## surface-hydroxylated α-Al2O3(0001) with bridge-bonded OH at an areal density of 15.3 nm⁻², band of the C-C stretch of CH2 bonded to C and Si (mixed with the C-C stretch of CH3 bonded to C; rock of CH3 bonded to C; the lower in wavenumber of 2 such; one mode per cell) at the reacting site after the step O-H* + Si(nPr)Cl3 → O-Si(nPr)Cl2* + HCl, supercell cross-section 1.4 nm²
PBEsol results
remark: not checked against measurements; the product may have lower forms; rough, from few k-points
total in-plane IR intensity per cell (both components added): 9.2 km/mol

## C on O's site with added H near the interface of amorphous SiO2 on amorphous InGaZnO4 (model 2), 1.7 Å into the amorphous SiO2 from interface 1
r2SCAN results
remark: one site in one model; includes a wider rearrangement of the stack; an unsure charge correction; not checked against measurements
reaction energy of passivation with H2 as the atomic reservoir, E_F at midgap of amorphous InGaZnO4 (negative if exothermic): -0.78 eV

## gas-phase dissociation AsMe2(OtBu) → AsMe2 + OtBu
ωB97M-V//ωB97X-D3(BJ) results
remark: not checked against measurements
energy required to break the bond at T = 0 K: 3.11 eV

## α-Ga2O3 (R-3c) with Ti on 6.25% of the Ga sites (2.6×10²¹ cm⁻³), periodic array of neutral dopants, at the undoped r2SCAN lattice, site symmetry 1, no spin-orbit coupling
r2SCAN results
remark: not checked against measurements; another form is close in energy, and other methods may prefer it
band center of the lowest majority-spin Ti d-derived CB state above the valence-band maximum: 3.84 eV
E_d,min − E_V for the lowest majority-spin Ti d level in the conduction band: 3.83 eV
top of the lowest Ti d level in the majority-spin channel of the conduction band above the valence band maximum: 3.86 eV
electron filling of the lowest-lying majority-spin titanium d level within the conduction band: 100 %
localisation on the Ti atom of the lowest majority-spin Ti d band in the conduction band: 87 %

## Rh [Fm-3m], atomic F adsorbate on the (111)-oriented surface, unreconstructed stepped (332) surface, 12.3 Å wide terraces, close-packed B steps with triangular microfacets, F adsorbed in fcc hollows at the terrace center every 8.0 Å parallel to the step, each bound to 3 terrace Rh
PBEsol results
remark: converged only to about 0.04 eV
change in work function (Φ − Φ_clean): 0.20 eV

## gas-phase dissociative ionization e⁻ + CoCp(SMe2) → Co(SMe2) + Cp⁺ + 2 e⁻
r²SCAN-D4//ωB97X-D3(BJ) results
remark: not checked against measurements; a ground state's spin is unsure
thermochemical onset at 0 K: 12.06 eV

## Si0.5Ge0.5(100)-(2×1) at 1 ML H coverage (one H on each dimer atom), band of the bend of SiH bonded to two Ge and Si (mixed with the bend of SiH bonded to three Ge; 5 modes per cell), supercell cross-section 1.2 nm²
rev-vdW-DF2 results
remark: not checked against measurements; one random arrangement of the alloy
infrared band strength per cell for out-of-plane polarisation: 0.5 km/mol

## sinoite (Si2N2O), Al–N complex (Al_Si–N_O), charge-state-specific ground-state geometry
HSE06 results
remark: the pair may not be bound; the supercell may bias an open shell's anisotropy; not checked against measurements
thermodynamic transition level ε(0/-1) relative to the valence band maximum at a hydrostatic volumetric strain of -1.5%: 1.482 eV
thermodynamic transition level ε(0/-1) relative to the valence band maximum at a hydrostatic volumetric strain of +1.5%: 1.461 eV
ε(0/-1) − E_VBM at -2% biaxial (001) strain: 1.578 eV
ε(0/-1) − E_VBM at +2% biaxial (001) strain: 1.437 eV
CTL (0/-1) referenced to the valence band edge at -1% strain, uniaxial loading along [100]: 1.508 eV
CTL (0/-1) referenced to the valence band edge at +1% strain, uniaxial loading along [100]: 1.423 eV

## the reaction CH3CH2I* → C2H5* + I* on Ru(0001) precovered with 1.9 (MeCp) per nm², 1.59 nm² cell
rev-vdW-DF2 results
remark: this method missed its lab check on clean surfaces' barriers; the clean surface's cell may differ in width; further bonds break past the saddle
ΔE_a,app (covered − clean), with gas-phase reference states: 0.23 eV

## hydroxylated m-HfO2(-111) with 2.3 terminal OH, 2.3 bridging OH and 2.3 H2O per nm², reacted HCl (split into Cl (on Hf) and H (on O)), surface coverage 0.76 nm⁻²
r²SCAN on r²SCAN+rVV10 geometries results
remark: other products may be lower
E_vac(with adsorbate) − E_vac(without adsorbate): 0.10 eV

## bare Ge(100), with buckled dimers (p(2×2)), surface Ge atom (bonded to 3 Ge, and to O of the adsorbate; 0.7 Å below the adsorbate-free surface's top heavy atom) beside intact adsorbed EtCOOH, coverage 0.78 per nm²
r²SCAN+rVV10 results
smallest bond length d(Ge–Ge): 2.46 angstrom
maximum Ge–Ge bond length: 2.57 angstrom
Ge–O bond length to the adsorbate: 2.04 angstrom

## amorphous In-Ga-Zn oxide (In:Ga:Zn = 2:1:2), O atom (neighbours Zn at 1.93 Å (which has 4 O), In at 2.04 Å (5 O), In at 2.20 Å (6 O)), defect-free, quenched sample 6, 1 eV broadening, energy scale calibrated to ZnO's measured peak
LAK with a full core hole on r²SCAN geometries results
remark: such values missed their lab check; a learned potential made the glass
O K-edge absorption onset at a cross section of 0.25 Mb: 531.15 eV
centre of gravity of the oxygen K-edge X-ray absorption spectrum over 528–548 eV: 538.24 eV
photon energy of the 1st of 5 absorption maxima at the oxygen K edge: 532.9 eV
energy of the 2nd of 5 peaks in the O K-edge XANES: 535.1 eV
O K-edge absorption peak energy (3rd of 5 peaks): 539.6 eV
energy position of peak 4 of 5 in the O K-edge X-ray absorption near-edge structure: 542.9 eV

## amorphous 1:1:4 indium-gallium-zinc oxide, Zn atom (bonded to 4 O; 3.31 Å from the defect) at interstitial H (charge +1; as a hydroxyl; nearest metals Zn at 2.4 Å, Ga at 2.4 Å, Zn at 2.6 Å, In at 2.7 Å and Ga at 3.3 Å)
r2SCAN results
remark: such values missed their lab check; a learned potential made the glass; includes a lasting rearrangement of the glass
C_Q(⁶⁷Zn): -12.8 MHz
EFG tensor asymmetry: 0.55

## bare (110)-oriented tantalum surface, Cl atom (bonded to 3 Ta of the surface; one of 3 alike) of reacted SiCl4 (split into ClSi (on Ta) and 3 × Cl (on Ta)), surface coverage 0.81 nm⁻²
r²SCAN ΔSCF on r²SCAN+rVV10 geometries results
remark: its lab check passed, but had no case like this; other products may be lower
E_B(Cl 2p3/2) (E_F = 0, calibrated to one experimental line): 199.63 eV

## Pca2₁ ZrO2 with La on 6.25% and Ta on 6.25% of the cation sites, film orientation (001), biaxial strain -2%, one Zr28La2Ta2O64 SQS, switching path: uniform, polar ↔ spacer layer swap
r2SCAN results
remark: the same calculation in r2SCAN+rVV10 missed its lab check; real films switch at far lower fields
intrinsic coercive field for forward switching, from the steepest slope of the energy path: 8.2 MV/cm
intrinsic switching field from the maximum slope of the energy path, backward: 8.9 MV/cm

## amorphous Ga-Zn-O with Ga:Zn = 1:1, O atom (bonded to 2 Ga and 1 Zn at 1.84 to 1.94 Å), non-defective cell, melt-quench realization 8
r²SCAN with semicore states results
remark: such values missed their lab check; a learned potential made the glass
¹⁷O C_Q: 5.48 MHz

## reaction Cu(P(CH3)3)(Cp)* → Cu(P(CH3)3)* + (Cp)* on Al-terminated θ-CuAl2(001) precovered with 6.0 C2H5 per nm², cell cross-section 1.83 nm^2
rev-vdW-DF2 results
remark: the saddle has no imaginary mode on a rigid slab; the surface itself rearranges; the layer rearranges into a higher form than its reference, and a lower one may exist; the search may have missed a lower arrangement of the layer; getting through the layer probably has a higher barrier
Cu-C bond length in the transition state (breaking bond): 2.60 angstrom
q_ads(TS), net Bader charge: -1.94 e
zero-point vibrational energy correction to the forward reaction barrier: 0.00 eV

## reaction IrCl(CO)3* → IrCl(CO)2* + CO* on Si-terminated IrSi(011) (axes b < a < c) precovered with 7.6 Si per nm², cell cross-section 1.57 nm^2
harmonic transition-state theory on RPBE//rev-vdW-DF2 results
remark: an adsorbed state may be short-lived; it may split as it lands; only an estimate, as no saddle converged; may be too fast, as any rise to the separated fragments isn't counted
base-10 logarithm of the forward reaction rate constant in s⁻¹ at 200 °C: 11.6
base-10 logarithm of the forward reaction rate constant in s⁻¹ at 300 °C: 12.3
base-10 logarithm of the forward reaction rate constant in s⁻¹ at 400 °C: 12.8

## Al(CH3)3(ads) → Al(CH3)2(ads) + CH3(ads) on RuAl(100) (Al termination, Ru precoverage 22.3 nm⁻²), cell cross-section 1.07 nm^2
r²SCAN+rVV10//rev-vdW-DF2 results
remark: the same calculation in rev-vdW-DF2 missed its lab check on clean surfaces' barriers; the program warned about an electronic state; an adsorbed state may be short-lived; the surface itself rearranges; the layer rearranges into a lower form than its reference; the layer has a lower arrangement that the search missed; the layer is metastable; no saddle was found on the path
proposed-path peak energy vs. separately adsorbed products: 0.46 eV

## α-cristobalite SiO2(101) with 2.4 OSiMe3 and 2.4 OH per nm², C atom (in a molecule with no bond to the surface; bonded to 3 C and Hf; one of 2 alike) of intact adsorbed Hf(MeCp)2Me(OMe), coverage 0.61 per nm²
r²SCAN+rVV10 results
remark: one of several forms of this termination
smallest bond length d(C–C): 1.41 angstrom
maximum C–C bond length: 1.49 angstrom
d(C–Hf): 2.59 angstrom
z coordinate relative to the highest non-hydrogen atom of the slab without adsorbate: 0.9 angstrom

## hydroxylated monoclinic ZrO2 (-111) facet with 4.5 μ-OH groups per nm², C atom (bonded to 3 C and Pt) of intact adsorbed Pt(MeCp)Me3, surface coverage 0.75 nm⁻²
r²SCAN ΔSCF on r²SCAN+rVV10 geometries results
remark: its lab check passed, but had no case like this
C 1s binding energy (referenced to the vacuum level of the adsorbate-free surface, calibrated to one measured line): 289.76 eV

## amorphous 10:1:1 indium-gallium-zinc oxide, In atom (bonded to 6 O; 3.65 Å from the defect) at an O vacancy with one H 3.3 Å away (charge -1; as H on metal; the missing O was bonded to 2 Ga and 1 Zn; the metals nearest to the vacant site are Ga at 1.6 Å, In at 2.0 Å, Ga at 2.2 Å, Zn at 3.3 Å and In at 3.7 Å)
HSE06 on r²SCAN geometries results
remark: such values missed their lab check, which had only other elements; a learned potential made the glass; it may ionize in a larger cell; metals trap two of the electrons, and in HSE06 such forms are almost never as stable as charge +1; includes a lasting rearrangement of the glass
¹¹⁵In quadrupolar coupling constant C_Q: 297 MHz

## gaseous SnCl2(NH2), name: amidodichlorotin
binary-encounter-Bethe (BEB) theory on Hartree-Fock orbitals with an ωB97M-V threshold results
remark: this method missed its lab check
peak value of the total electron ionisation cross-section Q_ion: 12.2 Å²

## amorphous In-Zn-O with In:Zn = 1:3, O atom (bonded to 2 In and 2 Zn; 2.65 Å from the defect) at an O vacancy (charge 0; the missing O was bonded to 2 In and 2 Zn; nearest metals In at 1.5 Å, In at 2.0 Å, Zn at 2.5 Å, Zn at 2.9 Å and Zn at 3.0 Å)
r2SCAN results
remark: not checked against measurements; a learned potential made the glass; includes a lasting rearrangement of the glass; with the core hole its sign may differ
initial-state O 1s core-level shift (CLS) from the mean O binding energy in the defect-free film: 0.53 eV
ΔE_B(O 1s, initial state) with respect to the same site in the defect-free cell: 0.29 eV

## MgO, F–F complex (F_O–F_O), charge +1, spin 1/2, about D2h symmetry, nucleus: Mg with 5 O at 2.04 to 2.10 Å and 1 F at 2.19 Å, 3.09 Å from the atom with the most spin, mean of 4 alike
r²SCAN on HSE06 geometries results
remark: this charge is never the stable one
²⁵Mg quadrupolar coupling constant C_Q: 5.34 MHz
spin density integrated over the atom's Voronoi cell: 0.018 electrons

## Nd-doped anatase TiO2 with 1 Nd on the Ti sublattice and 1 H at interstitial sites per 16 f.u., unstressed, most stable arrangement identified, Pm space group
HSE06 on r²SCAN+rVV10 geometries results
remark: not checked against measurements; 4f levels left out
theoretical energy gap: 3.6 eV

## amorphous 3:1:1 indium-gallium-zinc oxide, In atom (bonded to 5 O at 2.11 to 2.22 Å), non-defective cell, melt-quench realization 8
r²SCAN with semicore states results
remark: such values missed their lab check, which had only other elements; a learned potential made the glass; the sign means little, as η is near 1
¹¹⁵In quadrupolar coupling constant C_Q: -250 MHz

## Al7BN8 [Cm], interstitial Cl, an ordered alloy, with the pure elements as reservoirs
HSE06 results
remark: a lower state may be missing; not checked against measurements
defect formation energy at the valence band maximum (q = -3): 16.10 eV

## additional calcium atom in the amorphous TiO2 matrix, E_F = (E_VBM + E_CBM)/2
r2SCAN results
remark: not checked against measurements; a learned potential made the glass
energetically favored charge state: 2 e

## Ag at the Mo(110)/TiN(111) coincidence interface with N-terminated TiN, solute replacing the most open Mo atom, one per 0.98 nm², 14:13 surface-cell coincidence, 0.8° rotation, strain on TiN 0.2% and -2.7%
r2SCAN results
remark: not checked against measurements; an idealized interface, with no sites tried inside the TiN
impurity segregation energy with respect to the substitutional position in bulk Mo (negative = attractive): -0.45 eV

## β-Si3N4(0001) slab capped with 6.0 OH/nm² and 6.0 NH/nm², etch step (*N)2(*NH)Si(OH) + HF(g) + NH3(g) → (*N)2SiF(OH)···*NH2 + NH3(g) (HF adding across the Si-N back bond (to *NH), with NH3 as the proton's relay), supercell cross-section 1.50 nm²
r²SCAN+rVV10 results
remark: not checked against measurements; a proton is already shared or passed in the adsorbed state; the surface is metastable, as it has a lower form
co-adsorption energy of the two reactant molecules (negative if bound): -1.58 eV

## amorphous In-Zn-O with In:Zn = 1:5, O atom (bonded to 3 In and 1 Zn; 3.67 Å from the defect) at an O vacancy holding one H (charge -1; as H on metal; the missing O was bonded to 1 In and 3 Zn; nearest metals Zn at 1.8 Å, Zn at 2.0 Å, Zn at 2.2 Å, In at 2.7 Å and Zn at 3.0 Å)
r2SCAN results
remark: such values missed their lab check; a learned potential made the glass; it may ionize in a larger cell; metals trap two of the electrons, and in HSE06 such forms are almost never as stable as charge +1; includes a lasting rearrangement of the glass
¹⁷O C_Q: -2.26 MHz
EFG tensor asymmetry: 0.26